Task: estimate the r²SCAN+rVV10 result for the reaction SiH4(g) + H* → SiH3* + H2(g) (exchange with a surface group; the molecule's Si atom gives one of its own H atoms to the leaving group, and takes the surface's) at a surface In atom on H-terminated InN(0001) (H on three top atoms in four, 1.30 nm² cell) (remark: the saddle covers only part of the step).
Answer: difference in zero-point energy between the transition state and the adsorbed state -0.06 eV and ZPE contribution to the saddle-point energy relative to the separated reactants -0.04 eV

Task: estimate the r²SCAN+rVV10 result for the etch step (*Ge)(*GeH)2GeH + H2O(g) + NH3(g) → (*Ge)(*GeH)2Ge(OH) + H2(g) + NH3(g) (H2O replacing H, with NH3 as the proton's relay) on H-covered Ge(110) with one adatom bound to each topmost Ge (1.36 nm² cell).
Answer: change in zero-point energy from the adsorbed reactant to the transition state -0.06 eV, vibrational zero-point correction to the saddle-point energy relative to the infinitely separated reactants 0.07 eV, ZPE contribution to E_coads of both molecules before reaction 0.12 eV and ZPE contribution to the overall reaction energy (reactants and products both separated) -0.15 eV

Q: What does r²SCAN+rVV10 give for the reaction O-H* + Ru(EtCp)(dmpd) → O-Ru(dmpd)* + EtCpH (first ligand exchange; dmpd = 2,4-dimethylpentadienyl) on alpha-cristobalite SiO2 (101) surface, single silanol coverage 4.9 /nm² (1.63 nm² cell)?
A: The difference in zero-point energy between the transition state and the adsorbed state is -0.06 eV, the ZPE contribution to the saddle-point energy relative to the separated reactants is -0.05 eV, the change in zero-point energy on adsorption, before reaction is 0.01 eV and the ΔE_ZPE of the overall reaction, from separated reactants to separated products is -0.04 eV.

Q: What does r²SCAN+rVV10 give for the etch step (*N)2SiF2 + HCl(g) → (*N)SiClF2 + *NH (HCl breaking the Si-N back bond; once the site has reacted with 1 HF) on amorphous Si3N4 with 4.3 NH2 and 4.3 NH per nm² (at the Si that starts bonded to F at 1.59, F at 1.61, N at 1.73 and N at 1.75 Å, whose 1.73 Å bond breaks, 1.16 nm² cell) (remark: one patch of a glass that a learned potential made; one site of one small amorphous model; the surface is metastable, as it has a lower form)?
A: The change in zero-point energy from the adsorbed reactant to the transition state is 0.08 eV, the vibrational zero-point correction to the saddle-point energy relative to the infinitely separated reactants is 0.14 eV and the change in zero-point energy upon adsorption, before reaction is 0.05 eV.

Q: What does r²SCAN+rVV10 give for the reaction SiH4(g) → SiH3* + H* (dissociative adsorption) at the two atoms of one dimer (bare Si and bare Si) on H/Si(001)-(2×1), H-covered everywhere but the reaction site (2.36 nm² cell)?
A: The difference in zero-point energy between the transition state and the adsorbed state is -0.01 eV, the ZPE contribution to the saddle-point energy relative to the separated reactants is 0.02 eV, the change in zero-point energy on adsorption, before reaction is 0.04 eV and the zero-point vibrational contribution to the energy of reaction, with the separated reactants as the zero of energy and the product as the final state is 0.05 eV.

Q: What does r²SCAN+rVV10 give for the reaction Be (adatom) + Al (top layer) → Be (top layer) + Al (adatom) (an adatom's exchange into the top layer) on clean AlN(10-10) (1.23 nm² cell)?
A: The zero-point energy difference between transition state and initial state is -0.03 eV and the zero-point vibrational energy (ZPVE) correction to the reaction energy is 0.00 eV.

Task: estimate the r²SCAN+rVV10 result for the etch step (*Ge)(*GeH)(*Si)Si(OH) + HF(g) → (*Ge)(*GeH)SiF(OH) + *SiH (HF breaking the Si-Si back bond) on slab of Si0.5Ge0.5(100) with OH and H bonded to the Si and Ge atoms of each dimer, respectively, on alternating sides of the row (at the Si that starts bonded to O at 1.66, Si at 2.36, Ge at 2.40 and Ge at 2.47 Å, whose 2.36 Å bond breaks, 1.22 nm² cell) (remark: one random arrangement of the alloy).
Answer: change in zero-point energy from the adsorbed reactant to the transition state -0.15 eV, vibrational zero-point correction to the saddle-point energy relative to the infinitely separated reactants -0.05 eV, change in zero-point energy upon adsorption, before reaction 0.1 eV and zero-point energy difference, product minus isolated reactants 0.04 eV

Q: What does r²SCAN+rVV10 give for the etch step HBr(g) → Br (on 1 Al) + H (on 3 Al) (HBr breaking its H-Br bond) on clean Al(111) surface (1.10 nm² cell)?
A: The ZPVE correction to the activation barrier from the adsorbed state is -0.09 eV, the change in zero-point energy from the separated reactants to the transition state is -0.09 eV, the ZPVE correction to the adsorption energy before reaction is 0 eV and the difference in zero-point vibrational energy between the product and the separated reactants is 0.01 eV.

Task: estimate the r²SCAN+rVV10 result for the reaction CH3* → CH2* + H* (decomposition of an adsorbed fragment; the group's H moves to a surface Si atom that is two bonds from its site) at two neighbouring atoms of a step's edge (Si-CH3 and bare Si) on otherwise H-covered 4H-SiC(000-1) with bilayer steps (2.62 nm² cell).
Answer: zero-point energy difference between transition state and initial state -0.17 eV and zero-point vibrational energy (ZPVE) correction to the reaction energy -0.12 eV

Task: estimate the r²SCAN+rVV10 result for the etch step *WF3 + *F → WF4(g) (the W is an adatom, and takes F from the terrace) on W(110) with 3.5×10¹⁴ F/cm² on its terrace (1.13 nm² cell).
Answer: ΔZPE‡ -0.02 eV

Q: What does r²SCAN+rVV10 give for the reaction H* + H* → H2(g) (recombinative desorption) at neighbouring atoms of two dimers in one row (Si-H and Si-H) on otherwise clean Si(001)-2×1, with one As atom just under the site (2.36 nm² cell) (remark: a bare dimer is flat rather than buckled in some state; its electronic state is in doubt)?
A: The zero-point energy difference between transition state and initial state is -0.09 eV.

Q: What does r²SCAN+rVV10 give for the ligand transfer O* + COCl2 → O-COCl* + Cl*, which hands Cl to a top Zn atom (originally bonded to 3 O) on bare wurtzite ZnO(10-10) (1.34 nm² cell)?
A: The ZPVE correction to the activation barrier from the adsorbed state is -0.02 eV, the change in zero-point energy from the separated reactants to the transition state is 0.01 eV, the ZPVE correction to the adsorption energy before reaction is 0.03 eV and the difference in zero-point vibrational energy between the product and the separated reactants is 0.05 eV.

Q: What does r²SCAN+rVV10 give for the etch step HF(g) → F (on 1 Ga) + H (on 1 As) (HF splitting its H-F bond, starting over Ga and As) on clean GaAs(110) (1.35 nm² cell)?
A: The change in zero-point energy from the adsorbed reactant to the transition state is -0.13 eV, the vibrational zero-point correction to the saddle-point energy relative to the infinitely separated reactants is -0.08 eV, the change in zero-point energy upon adsorption, before reaction is 0.05 eV and the zero-point energy difference, product minus isolated reactants is 0.00 eV.

Q: What does r²SCAN+rVV10 give for the reaction H* + H* → H2(g) (recombinative desorption) at the two atoms of one dimer (Si-H and Si-H) on H-terminated Si(001)-(2×1) with one Sn atom in the nearest equivalent surface site not bonded to the reaction site (2.36 nm² cell)?
A: The zero-point energy difference between transition state and initial state is -0.10 eV and the zero-point vibrational contribution to the energy of reaction to the separated products is -0.16 eV.

Task: estimate the r²SCAN+rVV10 result for the ligand transfer Cl* + Zn(C2H5)2 → C2H5* + ZnCl(C2H5), which hands C2H5 to a top Cu atom (originally bonded to 4 Cl) on CuCl2(001) facet (1.67 nm² cell) (remark: a lower magnetic state may exist; its electronic state is in doubt).
Answer: ZPVE correction to the activation barrier from the adsorbed state -0.03 eV and ZPVE correction to the adsorption energy before reaction -0.02 eV

Task: estimate the r²SCAN+rVV10 result for the reaction InCH3(g) + NH2* → NH(InH(CH3))* (insertion in a surface bond) at a surface Ga atom on GaN(0001) with co-adsorbed H on surrounding sites (H on three top atoms in four, a neighbouring Ga bears H, 1.05 nm² cell) (remark: the surface rearranged as it relaxed).
Answer: difference in zero-point energy between the transition state and the adsorbed state -0.19 eV, ZPE contribution to the saddle-point energy relative to the separated reactants -0.11 eV, change in zero-point energy on adsorption, before reaction 0.08 eV and zero-point vibrational contribution to the energy of reaction, with the separated reactants as the zero of energy and the product as the final state -0.05 eV